compound & space group & system & method & result \\
\hline
ZnNiCo2Lu4 & R-3m, no. 166 & on the lattice of Sc4Co2NiZn & r2SCAN & single-crystal elastic constant C33 251.9 GPa; single-crystal elastic constant C44 57.52 GPa; polycrystalline Poisson's ratio ν (Hill average) 0.330; longitudinal sound velocity vl (polycrystalline) 4.414 km s⁻¹; transverse elastic wave velocity in the polycrystal 2.222 km s⁻¹; Debye temperature ΘD from the average sound velocity 295.1 K \\
RhSeBr & P3m1 & on the lattice of RhTeBr & BEEF-vdW & single-crystal elastic constant C33 6.67 GPa; single-crystal elastic constant C44 3.11 GPa; polycrystalline Poisson's ratio ν (Hill average) 0.177 \\
UCr4C4 & I4/m & - & r2SCAN & single-crystal elastic constant C33 359.2 GPa; single-crystal elastic constant C44 138.4 GPa; polycrystalline Poisson's ratio ν (Hill average) 0.281; longitudinal sound velocity vl (polycrystalline) 6.774 km s⁻¹; transverse elastic wave velocity in the polycrystal 3.737 km s⁻¹; Debye temperature ΘD from the average sound velocity 567.0 K \\
Pd6TaMg & P4/mmm, no. 123 & - & HISS & single-crystal elastic constant C33 238.8 GPa; single-crystal elastic constant C44 98.74 GPa; polycrystalline Poisson's ratio ν (Hill average) 0.286; longitudinal sound velocity vl (polycrystalline) 4.942 km s⁻¹; transverse elastic wave velocity in the polycrystal 2.704 km s⁻¹; Debye temperature ΘD from the average sound velocity 362.8 K \\
NaZnBiSb & I4/mmm & - & r2SCAN & single-crystal elastic constant C33 21.20 GPa; single-crystal elastic constant C44 4.54 GPa; polycrystalline Poisson's ratio ν (Hill average) 0.336; longitudinal sound velocity vl (polycrystalline) 2.524 km s⁻¹; transverse elastic wave velocity in the polycrystal 1.255 km s⁻¹; Debye temperature ΘD from the average sound velocity 137.9 K \\
CS2 (carbon disulphide) & P42/mnm, no. 136 & at 1.5 GPa & r²SCAN+D3(BJ) & single-crystal elastic constant C33 22.03 GPa; single-crystal elastic constant C44 6.81 GPa; polycrystalline Poisson's ratio ν (Hill average) 0.386 \\
SiSe2 (silicon diselenide) & I-42d, no. 122 & - & rev-vdW-DF2 & single-crystal elastic constant C33 42.88 GPa; single-crystal elastic constant C44 31.60 GPa; polycrystalline Poisson's ratio ν (Hill average) 0.235; longitudinal sound velocity vl (polycrystalline) 3.434 km s⁻¹; transverse elastic wave velocity in the polycrystal 2.022 km s⁻¹; Debye temperature ΘD from the average sound velocity 226.5 K \\
TaZrSTe3 & P3m1, no. 156 & - & HSE06+D3(BJ) & single-crystal elastic constant C33 73.01 GPa; single-crystal elastic constant C44 31.41 GPa; polycrystalline Poisson's ratio ν (Hill average) 0.212 \\
Ni3W4 & P6/mmm, no. 191 & - & r2SCAN & single-crystal elastic constant C33 598.6 GPa; single-crystal elastic constant C44 103.6 GPa; polycrystalline Poisson's ratio ν (Hill average) 0.403 \\
Bi3Ba6O2 & I4/mmm, no. 139 & - & r2SCAN & single-crystal elastic constant C33 56.39 GPa; single-crystal elastic constant C44 12.44 GPa; polycrystalline Poisson's ratio ν (Hill average) 0.310; longitudinal sound velocity vl (polycrystalline) 2.907 km s⁻¹; transverse elastic wave velocity in the polycrystal 1.525 km s⁻¹; Debye temperature ΘD from the average sound velocity 152.3 K \\
HfCa2O4 & I4/mmm, no. 139 & at 15 GPa & HSE06 & single-crystal elastic constant C33 365.2 GPa; single-crystal elastic constant C44 69.51 GPa; polycrystalline Poisson's ratio ν (Hill average) 0.300; longitudinal sound velocity vl (polycrystalline) 7.447 km s⁻¹; transverse elastic wave velocity in the polycrystal 3.982 km s⁻¹; Debye temperature ΘD from the average sound velocity 564.8 K \\
LuF3 (lutetium trifluoride) & P63/m, no. 176 & on the lattice of NpF3 & PBEsol & single-crystal elastic constant C33 41.32 GPa; single-crystal elastic constant C44 8.66 GPa; polycrystalline Poisson's ratio ν (Hill average) 0.309; longitudinal sound velocity vl (polycrystalline) 2.867 km s⁻¹; transverse elastic wave velocity in the polycrystal 1.507 km s⁻¹; Debye temperature ΘD from the average sound velocity 201.2 K \\
ThNa2Sb2 & P-3m1, no. 164 & - & PBEsol & single-crystal elastic constant C33 49.14 GPa; single-crystal elastic constant C44 21.19 GPa; polycrystalline Poisson's ratio ν (Hill average) 0.270; longitudinal sound velocity vl (polycrystalline) 3.374 km s⁻¹; transverse elastic wave velocity in the polycrystal 1.895 km s⁻¹; Debye temperature ΘD from the average sound velocity 200.1 K \\
GaCu4Mg3 & I4/mmm, no. 139 & - & HSE06 & single-crystal elastic constant C33 99.67 GPa; single-crystal elastic constant C44 62.75 GPa; polycrystalline Poisson's ratio ν (Hill average) 0.248; longitudinal sound velocity vl (polycrystalline) 5.028 km s⁻¹; transverse elastic wave velocity in the polycrystal 2.909 km s⁻¹; Debye temperature ΘD from the average sound velocity 390.3 K \\
CdSiO3 & R-3 & - & WC & single-crystal elastic constant C33 269.4 GPa; single-crystal elastic constant C44 44.01 GPa; polycrystalline Poisson's ratio ν (Hill average) 0.329; longitudinal sound velocity vl (polycrystalline) 6.853 km s⁻¹; transverse elastic wave velocity in the polycrystal 3.463 km s⁻¹; Debye temperature ΘD from the average sound velocity 528.3 K \\
Rb2SI4 & I4/mmm, no. 139 & - & r2SCAN & single-crystal elastic constant C33 14.82 GPa; single-crystal elastic constant C44 5.19 GPa; polycrystalline Poisson's ratio ν (Hill average) 0.258; longitudinal sound velocity vl (polycrystalline) 2.080 km s⁻¹; transverse elastic wave velocity in the polycrystal 1.188 km s⁻¹; Debye temperature ΘD from the average sound velocity 109.2 K \\